With one-shot HSE06 on r2SCAN+rVV10 orbitals and geometries, we obtain for a slab model of the orthorhombic Pca21 HfO$_2$ (101) surface (free-standing, 8 cation layers) (polar axis c, with 3 NH3 taken up on each face per 36 Å² cell) (remark: not checked against measurements; it may have no barrier to the lower form; some molecules are loosely bound and turn easily; sensitive to the arrangement of H; only metastable) an ionization energy shift with respect to the bare film (referenced to the bulk band edge, average of both faces) of -1.34 eV.
Calculations on a free-standing (100) film of 6 cation layers cut from polar orthorhombic (Pca21) Hf0.5Zr0.5O2 (polar axis c, Hf and Zr in alternate planes, with 2 H2O taken up on each face per 26 Å² cell) with one-shot HSE06 on r2SCAN+rVV10 orbitals and geometries (remark: not checked against measurements; sensitive to the arrangement of H) yield an ionization energy shift with respect to the bare film (referenced to the bulk band edge, average of both faces) of -1.85 eV.
Calculations on a free-standing (101) film of 4 cation layers cut from polar orthorhombic (Pca21) ZrO2 (polar axis c, with 3 H2O taken up on each face and 1 × (H⁺ taken off on the positive face and H⁺ added on the negative face) per 37 Å² cell) with one-shot HSE06 on r2SCAN+rVV10 orbitals and geometries (remark: not checked against measurements; sensitive to the arrangement of H) yield an ionization energy shift with respect to the bare film (referenced to the bulk band edge, average of both faces) of -0.60 eV.
Calculations on a free-standing (110) film of 10 cation layers cut from zinc blende (F-43m) AlN (indexed on a 4.4 × 4.4 × 4.4 Å cell, 2×2 cell, with 3 HF taken up on each face per 54 Å² cell) with one-shot HSE06 on r2SCAN+rVV10 orbitals and geometries (remark: not checked against measurements; sensitive to the arrangement of H) yield an ionization energy shift with respect to the bare film (referenced to the bulk band edge, average of both faces) of 1.56 eV.